compound, space group, theory, result
Cd2Ba6As2S5, No. 166, "an optimally tuned hybrid (PBE-based, with a spin-orbit correction)", computed energy difference ΔEg between the smallest direct and fundamental band gaps using the optimally tuned (OT) hybrid 0.00 eV
Ca3GeO, No. 166, "an optimally tuned hybrid (PBE-based, with a spin-orbit correction)", computed energy difference ΔEg between the smallest direct and fundamental band gaps using the optimally tuned (OT) hybrid 0.00 eV
As4S3, P21/m, "an optimally tuned hybrid (PBE-based, with a spin-orbit correction)", computed energy difference ΔEg between the smallest direct and fundamental band gaps using the optimally tuned (OT) hybrid 0.15 eV
rutile-type ZrO2, P42/mnm, "an optimally tuned hybrid (PBE-based, with a spin-orbit correction)", computed energy difference ΔEg between the smallest direct and fundamental band gaps using the optimally tuned (OT) hybrid 0.02 eV
luzonite Ga0.75Al0.25As, No. 215, "an optimally tuned hybrid (PBE-based, with a spin-orbit correction)", computed energy difference ΔEg between the smallest direct and fundamental band gaps using the optimally tuned (OT) hybrid 0.00 eV
ZnCu2SiTe2Se2, No. 5, "an optimally tuned hybrid (PBE-based, with a spin-orbit correction)", computed energy difference ΔEg between the smallest direct and fundamental band gaps using the optimally tuned (OT) hybrid 0.00 eV
SrBiO3, P21/c, "an optimally tuned hybrid (PBE-based, with a spin-orbit correction)", computed energy difference ΔEg between the smallest direct and fundamental band gaps using the optimally tuned (OT) hybrid 0.79 eV
barite (BaSO4), -, "an optimally tuned hybrid (PBE-based, with a spin-orbit correction)", computed energy difference ΔEg between the smallest direct and fundamental band gaps using the optimally tuned (OT) hybrid 0.05 eV
BiNa2SbSe4, No. 10, "an optimally tuned hybrid (PBE-based, with a spin-orbit correction)", computed energy difference ΔEg between the smallest direct and fundamental band gaps using the optimally tuned (OT) hybrid 0.16 eV
ordered MgTe0.25Se0.75, No. 166, "an optimally tuned hybrid (PBE-based, with a spin-orbit correction)", computed energy difference ΔEg between the smallest direct and fundamental band gaps using the optimally tuned (OT) hybrid 0.99 eV
Li2Cd2S3, R-3m, "an optimally tuned hybrid (PBE-based, with a spin-orbit correction)", computed energy difference ΔEg between the smallest direct and fundamental band gaps using the optimally tuned (OT) hybrid 0.18 eV
tuite (Ca3P2O8), -, an optimally tuned hybrid (PBE-based), computed energy difference ΔEg between the smallest direct and fundamental band gaps using the optimally tuned (OT) hybrid 0.00 eV; tuned short-range exact-exchange mixing parameter 34.1 %; Wannier spread Ω of the orbital used for tuning 2.11 Å²
ZnInAsTe, Pmn21, "an optimally tuned hybrid (PBE-based, with a spin-orbit correction)", computed energy difference ΔEg between the smallest direct and fundamental band gaps using the optimally tuned (OT) hybrid 0.00 eV
BeZnS2, No. 122, "an optimally tuned hybrid (PBE-based, with a spin-orbit correction)", computed energy difference ΔEg between the smallest direct and fundamental band gaps using the optimally tuned (OT) hybrid 0.00 eV
CdMg2O3, No. 164, "an optimally tuned hybrid (PBE-based, with a spin-orbit correction)", computed energy difference ΔEg between the smallest direct and fundamental band gaps using the optimally tuned (OT) hybrid 0.18 eV
SiOS, Pnma, an optimally tuned hybrid (PBE-based), computed energy difference ΔEg between the smallest direct and fundamental band gaps using the optimally tuned (OT) hybrid 0.60 eV; tuned short-range exact-exchange mixing parameter 40.0 %; Wannier spread Ω of the orbital used for tuning 1.70 Å²